DFT results

When NaNCO (space group R3m) (+1% biaxial strain in the (11-20) plane) is calculated with PET-OMat-S (machine-learned potential), the elastic strain energy is 0.556 meV/atom and the mean biaxial stress (tension positive) is 0.627 GPa. We ran r2SCAN on NaCl-type strontium sulfide (+1.5% isotropic strain within the (111) plane) and found that its elastic strain energy is 3.568 meV/atom and its mean biaxial stress (tension positive) is 1.344 GPa. We ran LDA on ZnO (space group F-43m) (+3% biaxial strain in the (111) plane, other dimensions held) and found that its elastic strain energy is 22.10 meV/atom and its mean biaxial stress (tension positive) is 9.659 GPa. We ran MACE-MPA-0 (machine-learned potential) on cubic lithium antimonide (space group No. 225) (-2.25% [111] uniaxial strain) and found that its elastic strain energy is 2.852 meV/atom and its axial stress under uniaxial loading (tensile positive) is -2.364 GPa. When ZnSiN2 (space group R3m) (+4.5% biaxial strain in the (11-20) plane, other dimensions held) is calculated with PBEsol, the elastic strain energy is 48.78 meV/atom and the mean biaxial stress (tension positive) is 15.27 GPa. When anatase TiO2 (space group I41/amd) (+4.5% biaxial strain in the (110) plane, other dimensions held) is calculated with GFN1-xTB (tight binding), the elastic strain energy is 34.02 meV/atom and the mean biaxial stress (tension positive) is 10.85 GPa. When trigonal ZrSiC2 (space group No. 156) (-1.5% isotropic strain within the (0001) plane) is calculated with PBE, the elastic strain energy is 4.582 meV/atom and the mean biaxial stress (tension positive) is -3.555 GPa. We ran TPSS on GaBNP (space group P3m1) (+3.6% biaxial strain in the (0001) plane, other dimensions held) and found that its elastic strain energy is 35.64 meV/atom and its mean biaxial stress (tension positive) is 12.66 GPa. When fluorite calcium fluoride (+3% isotropic strain within the (001) plane) is calculated with LDA, the elastic strain energy is 13.96 meV/atom and the mean biaxial stress (tension positive) is 5.565 GPa. We ran rigid-ion Morse (force field) on hexagonal MgZnO2 (space group No. 187) (-1% isotropic strain within the (0001) plane) and found that its elastic strain energy is 2.045 meV/atom and its mean biaxial stress (tension positive) is -3.058 GPa. We ran LCBOP (force field) on cubic diamond (carbon) (+1.6% isotropic strain within the (001) plane) and found that its elastic strain energy is 10.04 meV/atom and its mean biaxial stress (tension positive) is 17.05 GPa. When cubic magnesium silicide (-1% isotropic strain within the (110) plane) is calculated with LDA, the elastic strain energy is 2.137 meV/atom and the mean biaxial stress (tension positive) is -1.448 GPa. We ran PET-OMat-S (machine-learned potential) on trigonal HfSiC2 (space group No. 156) (uniaxial ε_[1-100] = +3%, ε⊥ = 0) and found that its elastic strain energy is 9.233 meV/atom and its axial stress under uniaxial loading (tensile positive) is 7.372 GPa. We ran r2SCAN on hexagonal SiGe (space group No. 187) (+3.6% isotropic strain within the (0001) plane) and found that its elastic strain energy is 33.93 meV/atom and its mean biaxial stress (tension positive) is 6.719 GPa. We ran Stillinger-Weber (force field) on cubic zinc selenide ((001) biaxial strain, ε∥ = +1.5%, ε⊥ = 0) and found that its elastic strain energy is 4.521 meV/atom and its mean biaxial stress (tension positive) is 2.107 GPa. When hcp rhenium ((10-10) biaxial strain, ε∥ = +3%, ε⊥ = 0) is calculated with PET-MAD-S 1.6 (machine-learned potential), the elastic strain energy is 49.86 meV/atom and the mean biaxial stress (tension positive) is 18.28 GPa. We ran rigid-ion Morse (force field) on MgO (space group Fm-3m) (+3% shear strain between [001] and [110]) and found that its elastic strain energy is 2.814 meV/atom and its shear component of the stress tensor is 3.155 GPa. We ran GFN1-xTB (tight binding) on cubic copper (space group No. 225) (-0.8% isotropic strain within the (001) plane) and found that its elastic strain energy is 0.386 meV/atom and its mean biaxial stress (tension positive) is -0.579 GPa. When blue gold (AuIn2) (+1% [001] uniaxial strain) is calculated with SevenNet-0 (machine-learned potential), the elastic strain energy is 0.207 meV/atom and the axial stress under uniaxial loading (tensile positive) is 0.266 GPa. When HfPtSi (space group F-43m) (+1.5% biaxial strain in the (111) plane, other dimensions held) is calculated with RPBE, the elastic strain energy is 9.278 meV/atom and the mean biaxial stress (tension positive) is 5.001 GPa. We ran PET-OMat-S (machine-learned potential) on hcp hafnium (space group No. 194) ([0001]–[11-20] shear strain: +1.5%) and found that its elastic strain energy is 0.751 meV/atom and its shear component of the stress tensor is 0.748 GPa. We ran MACE-MPA-0 (machine-learned potential) on AlB2-type hafnium diboride (space group No. 191) ([1-100]–[11-20] shear strain: +1.5%) and found that its elastic strain energy is 1.648 meV/atom and its shear component of the stress tensor is 3.525 GPa. We ran PBE on rhombohedral antimony (+2% isotropic strain within the (10-10) plane) and found that its elastic strain energy is 4.615 meV/atom and its mean biaxial stress (tension positive) is 1.098 GPa. When cubic cesium auride (space group No. 221) (+2.4% isotropic strain within the (110) plane) is calculated with AM05, the elastic strain energy is 3.856 meV/atom and the mean biaxial stress (tension positive) is 0.651 GPa.